Calculated properties

| crystal | space group | case | experimental value | theory | remark | result |
|---|---|---|---|---|---|---|
| SrMg2Rh2 | I4/mmm | Li substituting for Mg, 1 in 10 | - | LDA | doubtful: it includes the strain energy of another functional's geometry | substitution energy 1.02 eV |
| Ba3NiO4 | R-3c | Cr substituting for Ni, 1 in 4 | - | PBEsol | doubtful: two programs disagree under PBEsol | substitution energy -1.38 eV |
| chalcopyrite GaAlAs2 | I-42d | (110) surface, 6.0 Å film | - | HISS+SOC | - | ionization energy 5.88 eV |
| (110)-oriented Ru2PtNiAl4 surface | #123 | 10.6 Å film | - | PBEsol | - | surface energy 2.09 J/m2 |
| Hf3Zr3GaBi2 | #189 | - | - | r²SCAN | - | density of states within about 0.2 eV of the Fermi level 0.347 states/eV per atom |
| Mg3BN3 | P4/mmm | (110) surface, 6.5 Å film | - | r²SCAN | - | ionization energy 3.97 eV |
| Ba5Ag2Sn | #69 | neutral Sn monovacancy, 32-atom cell, from the pure elements | - | r²SCAN | - | formation energy 2.38 eV |
| double perovskite Ba2MgUO6 | - | Sr-for-Ba substitution, 1 in 8 | - | r²SCAN | - | substitution energy 0.27 eV |
| MgRuO4 | #14 | - | - | LDA | doubtful: it includes the strain energy of another functional's geometry | formation energy -1.82 eV/atom |
| Fe3Si | #225 | Ti-for-Fe substitution (next to 4 Fe and 4 Si), 1 in 24 | - | OFR2 | - | density of states within about 0.4 eV of the Fermi level 0.821 states/eV per atom; spin polarisation near the Fermi level -7.99 %; net spin moment of the cell 40.47 μB; largest spin moment on one atom 2.522 μB |
| (010)-oriented Mg2ZnSi surface | #38 | 5.8 Å film | - | HSE06 | doubtful: it includes the strain energy of another functional's geometry | surface energy 0.95 J/m2 |
| Pd5Te | #12 | - | Pd5Te (phase not stated): band gap = 0 eV (a metal, no gap) | vdW-DF-cx | - | computed band gap 0.00 eV |
| HfMoSb4 | Cm | (010) surface, 7.2 Å film | - | PET-MAD-S 1.6 (machine-learned potential) | - | surface energy 1.24 J/m2 |
| NiSbO4 | #109 | - | - | PBEsol | - | volume 10.5 Å³/atom |
| Pd4In3Al | #146 | neutral Pd on the Al site, 32-atom cell | - | HISS | - | density of states within about 0.4 eV of the Fermi level 0.308 states/eV per atom |
| MgZrPtPd | F-43m | neutral Pt-on-Zr antisite, 32-atom cell | - | PBEsol | - | density of states within about 0.4 eV of the Fermi level 0.568 states/eV per atom |
| filled skutterudite TbRu4P12 | - | neutral P monovacancy, 34-atom cell | - | rMS-RPBEl | - | density of states within about 0.4 eV of the Fermi level 0.350 states/eV per atom; spin polarisation near the Fermi level -43.87 %; net spin moment of the cell 12.01 μB; largest spin moment on one atom 5.703 μB |
| YGaF6 | #225 | neutral F monovacancy, 32-atom cell, from the pure elements | - | SevenNet-l3i5 (machine-learned potential) | - | formation energy 5.28 eV |
| Sb2SeTe2 | #10 | nanosheet, 3 layers | - | HSE06+D3 | - | ionization energy 5.09 eV |
| BaPd2Ga | R-3m | (11-20) surface, 13.1 Å film | - | r²SCAN | - | mean distance to the nearest neighbour 2.734 Å; distance between the film's outermost nuclei 11.57 Å; shortest distance between two atoms 2.536 Å |
| TiTaNbC3 | #156 | neutral Ta monovacancy (site 1 of 2), 48-atom cell | - | r²SCAN | - | density of states within about 0.4 eV of the Fermi level 0.272 states/eV per atom |
| V3Co2Ga2 | #166 | Mo-for-vanadium substitution (next to 4 Co, 6 Ga and 4 V), 1 in 12 | - | PBEsol+DMFT | - | largest lasting moment of a d shell in the paramagnet 0.466 μB; largest instantaneous moment of a d shell 1.898 μB |
| Ge5SSe3Te | #160 | - | - | LDA | doubtful: the gap is so narrow that the bands may be inverted | hole mass (harmonic mean over directions) 0.305 m_e |
| Fe6Co2PtNi | #99 | Al-for-Fe substitution (next to 8 Fe), 8.33% Al | - | PBEsol | - | density of states within about 0.4 eV of the Fermi level 0.848 states/eV per atom; spin polarisation near the Fermi level -50.89 %; net spin moment of the cell 37.05 μB; largest spin moment on one atom 2.840 μB |
| CoPt2Ni | R-3m | - | - | EAM (force field) | - | volume 12.8 Å³/atom |
| K2MoO3S | #2 | F-for-S substitution, 1 in 4 | - | DD-RSH-CAM | doubtful | computed widest gap near the Fermi level 4.334 eV |
| (100)-oriented Ag5Ga4 surface | #139 | 9.9 Å film | - | PBEsol | - | surface energy 0.88 J/m2 |
| (010)-oriented In5Cl3I2 surface | #12 | 7.2 Å film | - | PBEsol | doubtful: the cell's symmetry or starting geometry may have kept it from a lower structure | electron affinity 4.09 eV |
| Hf8FeCoZn2 | #139 | - | - | r²SCAN | - | bulk modulus 124 GPa |
| VTaO4 | #119 | Ni-for-vanadium substitution, 1 in 5 | - | HSE06 | - | substitution energy 3.73 eV |
| La2Sc4Ge3O2 | I4/mmm | (101) surface, 12.6 Å film | - | optPBE-vdW | - | work function 2.94 eV |
| La4GeAsS2 | #10 | neutral As monovacancy, 32-atom cell, from the pure elements | - | HSE06 | doubtful: it includes the strain energy of another functional's geometry | formation energy 4.14 eV |